rhombohedral Cs3 Ga1 S8 U3 (R-3m, rhombohedral)
functional: r²SCAN+rVV10
magnetic moment: 0.4 μB/atom

cubic Cl15 Co1 Pa6 (Im-3m, cubic)
functional: r²SCAN+U+rVV10
magnetic moment: 0.1 μB/atom

tetragonal Mn1 Pd2 Ti1 (I4/mmm, tetragonal)
functional: r²SCAN
magnetic moment: 0.0 μB/atom

hexagonal Eu1 K3 O7 Si2 (P63/mmc, hexagonal)
functional: r²SCAN
magnetic moment: 0.5 μB/atom

orthorhombic Al12 Co1 Fe1 (Amm2, orthorhombic)
functional: r²SCAN
magnetic moment: 0.0 μB/atom

orthorhombic B2 Cr3 Fe1 (Fmm2, orthorhombic)
functional: r²SCAN
magnetic moment: 0.2 μB/atom

monoclinic Ce1 Nb1 O6 Ra2 (C2/m, monoclinic)
functional: r²SCAN+U
magnetic moment: 0.1 μB/atom

NiPtPoO6 (P42nm)
functional: r²SCAN+U
magnetic moment: 0.0 μB/atom